{"compound": "As₄Se₈Si (100) surface", "space_group": "F4̄3m", "system": "As₂Se₄-terminated, with Si beneath", "method": "r²SCAN+rVV10", "surface energy [J/m²]": 0.26}
{"compound": "Sc9Te2", "space_group": "Cmc21", "method": "r²SCAN", "states at Fermi level with spin-orbit coupling [per eV per atom]": 0.69}
{"compound": "C₈H₁₂Br₂O₄", "space_group": "P2₁/c", "system": "O vacancy, Wyck. 4e, frac. coords [0.12, 0.07, 0.11]", "method": "DD-RSH-CAM", "transition level above valence band (+1/0) [eV]": 0.83, "transition level below conduction band (+1/0) [eV]": 7.41, "transition level above valence band (0/-1) [eV]": 6.41, "transition level below conduction band (0/-1) [eV]": 1.83, "transition level above valence band (-1/-2) [eV]": 7.53, "transition level below conduction band (-1/-2) [eV]": 0.71}
{"compound": "GaNOZn (100) surface", "space_group": "Pca2₁", "system": "GaNOZn-terminated, with GaNOZn beneath", "method": "r²SCAN", "surface energy [J/m²]": 1.50}
{"compound": "TiW₇ (211) surface", "space_group": "Im3̄m", "system": "terminated by half a layer of W, with TiW₃ beneath", "method": "r²SCAN", "work function [eV]": 4.41}
{"compound": "BaAsSe3", "space_group": "P21/c", "system": "Se vacancy, site 4e at 0.36 0.5 0.27", "method": "DD-RSH-CAM", "transition level above valence band (+2/+1) [eV]": 0.10, "transition level below conduction band (+2/+1) [eV]": 2.76, "transition level above valence band (+1/0) [eV]": 0.38, "transition level below conduction band (+1/0) [eV]": 2.48}
{"compound": "wurtzite AlN", "space_group": "P63mc", "system": "O on N's site next to a vacancy of N", "method": "r²SCAN", "remark": "O_N–v_N(+4) may not be converged", "metastable transition level above valence band (+4/+3) [eV]": -0.14}
{"compound": "Ga4SnSb2Se", "space_group": "I-42m", "system": "(001) surface, ending in half a plane of Sb over 2 Ga, from the bulk band edges", "method": "HSE", "electron affinity [eV]": 4.21}
{"compound": "ordered CuIn₀.₅Al₀.₅S₂", "space_group": "I4̄2m", "system": "antisite In on the Cu sublattice, in the growth limit that most favours this defect", "method": "r²SCAN with HSE06 band edges", "formation energy with Fermi level at valence band top (charge +2) [eV]": -0.61, "formation energy with Fermi level at valence band top (charge 0) [eV]": 2.12}
{"compound": "ordered CuGa₀.₅Al₀.₅SeS", "space_group": "C2", "system": "Mg atom occupying a Ga lattice site, in the growth limit that most favours this defect", "method": "r²SCAN with HSE06 band edges", "formation energy with Fermi level in mid gap [eV]": -0.05}
{"compound": "NbPdSi", "space_group": "Pnma", "system": "one niobium and one palladium atom with their lattice sites swapped, charge: 0", "method": "r²SCAN", "energy to exchange two nearby atoms [eV]": 1.33}
{"compound": "AgGaSe₄Si", "space_group": "I4̄", "system": "Eu atom occupying an Ag lattice site", "method": "r²SCAN+rVV10 with HSE06 band edges", "emission width at 300 K (hole capture at charge -1) [eV]": 0.42}
{"compound": "O₁₀Si₃SrY₂", "space_group": "P1̄", "system": "N atom occupying an O lattice site, 2i site at (0.24, 0.89, 0.49)", "method": "r²SCAN with HSE06 band edges", "transition level above valence band (+2/+1) [eV]": 0.94, "transition level below conduction band (+2/+1) [eV]": 5.88, "transition level above valence band (+1/0) [eV]": 1.58, "transition level below conduction band (+1/0) [eV]": 5.23, "transition level above valence band (0/-1) [eV]": 2.69, "transition level below conduction band (0/-1) [eV]": 4.13}
{"compound": "AlAs", "system": "interstitial Hf diffusion, zinc-blende, +1 charge state, unpaired electrons: 3", "method": "HSE", "remark": "If the spin changes on the way, to 1 unpaired electrons, the barrier in r2SCAN could be as low as 1.39 eV", "migration barrier (in all three dimensions) [eV]": 2.08}
{"compound": "SiC", "system": "Mn migration by the interstitial mechanism, 3C, charge +1", "method": "RPA+ on HSE06's orbitals", "remark": "At the highest saddle the closed shell isn't the lowest electronic state; If the spin changes on the way, to 4 unpaired electrons, the barrier in r2SCAN could be as low as 2.45 eV; If the spin changes on the way, to 4 unpaired electrons, the barrier in HSE06 could be as low as 2.24 eV; If the spin changes on the way, to 2 unpaired electrons, the barrier in r2SCAN in the smaller cell could be as low as 3.25 eV; this method missed its lab check", "migration barrier (in all three dimensions) [eV]": 3.95}
{"compound": "ordered ZnGe₀.₅Si₀.₅N₂", "space_group": "I4̄", "system": "Al atom occupying a Ge lattice site", "method": "r²SCAN with HSE06 band edges", "remark": "further charges may be stable", "unpaired electrons (charge 0)": 1, "unpaired electrons (charge -1)": 0.00}